DFT results

According to r2SCAN, Rh2CoMg [P4/mmm, no. 123] has a net magnetization of 0.95 μB per atom.

At the r2SCAN level, SnVHf10Sb4 [I422, no. 97] shows a net magnetization of 0.00 μB per atom.

According to r2SCAN+U, CrCu2F6 [Pnnm, no. 58] has a net magnetization of 0.22 μB per atom.

According to r2SCAN, ZrAg3F8 [Pm-3m, no. 221] has a net magnetization of 0.08 μB per atom.

According to r2SCAN, Zr5IrCu4 [P4/mmm] has a net magnetization of 0.00 μB per atom.

According to r2SCAN, Co2Hf3 [Immm, no. 71] has a net magnetization of 0.00 μB per atom.

According to r2SCAN+U, RuPu3Cs2O12 [P-1, no. 2] has a net magnetization of 0.56 μB per atom.

At the r2SCAN level, CoLa2 [P-1, no. 2] shows a net magnetization of 0.18 μB per atom.